Q: What does r2SCAN give for the (10-11) surface of Mn3Al10 (P63/mmc) (ending in 3 Al over 2 Al)?
A: The vacuum work function is 4.39 eV.

Task: estimate the r2SCAN result for HfZrAu(101) surface (I4mm, tetragonal) (Hf-terminated, with Zr beneath).
Answer: vacuum work function 3.30 eV

Q: What does r2SCAN give for Co3SnB(100) surface (Pm-3m, cubic) (CoSn-terminated, with Co2B beneath)?
A: The vacuum work function is 4.37 eV.

Q: What does r2SCAN give for CaPd5(0001) surface (P6/mmm, hexagonal) (CaPd2-terminated, with 3 Pd beneath)?
A: The vacuum work function is 4.15 eV.

Task: estimate the r2SCAN result for B2 ZrCo(100) surface (Pm-3m, cubic) (Co-terminated, with Zr beneath).
Answer: vacuum work function 4.28 eV

Task: estimate the r2SCAN result for La5Zn2Sn(100) surface (I4/mcm, tetragonal) (terminated by 2 La, with Zn beneath).
Answer: vacuum work function 2.79 eV

Task: estimate the r2SCAN result for Zr3GaC(001) surface (Cmcm, orthorhombic) (Zr-terminated, with C beneath).
Answer: vacuum work function 3.47 eV

Task: estimate the r2SCAN result for Sr3Ag2(0001) surface (R-3, rhombohedral) (Sr-terminated, with 3 Sr beneath).
Answer: vacuum work function 2.61 eV

Q: What does r2SCAN give for Fe5O7(10-1) surface (C2/m, monoclinic) (terminated by a half layer of FeO, with FeO and O beneath)?
A: The vacuum work function is 5.59 eV.

Task: estimate the r2SCAN result for NdAuSb(0001) surface (P6_3/mmc, hexagonal) (Nd-terminated, with Au beneath).
Answer: vacuum work function 2.96 eV

Q: What does r2SCAN give for SrCa2LaAu4(0001) surface (R-3m, rhombohedral) (terminated by a half layer of Sr, with Au beneath)?
A: The vacuum work function is 2.54 eV.

Q: What does r2SCAN give for ScRh2Ge(101) surface (I4/mmm, tetragonal) (Rh-terminated, with Ge beneath)?
A: The vacuum work function is 4.51 eV.

Task: estimate the r2SCAN result for the (001) surface of Ti2Pt2GaSb (I-42d) (ending in Ti2GaSb over 2 Pt).
Answer: vacuum work function 3.84 eV

Q: What does r2SCAN give for L12 Ni3Ge(110) surface (Pm-3m, cubic) (NiGe-terminated, with 2 Ni beneath)?
A: The vacuum work function is 4.60 eV.

Task: estimate the r2SCAN result for Ca2RuIrGe2(010) surface (Ibam, orthorhombic) (Ca-terminated, with Ge beneath).
Answer: vacuum work function 1.97 eV

Task: estimate the r2SCAN result for LaCu7O12(211) surface (Im-3, cubic) (O-terminated, with LaCu3 beneath).
Answer: vacuum work function 4.59 eV

Task: estimate the r2SCAN result for Ba2In3Sn(20-1) surface (Cm, monoclinic) (Ba-terminated, with In and In beneath).
Answer: vacuum work function 2.39 eV

Task: estimate the r2SCAN result for La2Ni2SbAs(0001) surface (P-6m2, hexagonal) (terminated by a half layer of La, with NiSb beneath).
Answer: vacuum work function 1.75 eV

Q: What does r2SCAN give for NiAs-type VP(10-11) surface (P-terminated, with V beneath)?
A: The vacuum work function is 4.98 eV.

Q: What does r2SCAN give for Y4Fe3B6(110) surface (C2/m, monoclinic) (Y-terminated, with 2 B and Fe beneath)?
A: The vacuum work function is 2.96 eV.

Task: estimate the r2SCAN result for ThPt2Ge2(001) surface (P4/nmm, tetragonal) (Th-terminated, with Pt beneath).
Answer: vacuum work function 3.08 eV

Task: estimate the r2SCAN result for Ru2Si(100) surface (Pnma, orthorhombic) (Si-terminated, with Ru beneath).
Answer: vacuum work function 4.77 eV

Q: What does r²SCAN+rVV10 give for the (10-10) surface of HgGeTe (P3m1) (ending in half a plane of Ge over Te)?
A: The vacuum work function is 4.73 eV.

Task: estimate the r2SCAN result for NiAs-type IrSb(10-11) surface (Sb-terminated, with Ir beneath).
Answer: vacuum work function 4.69 eV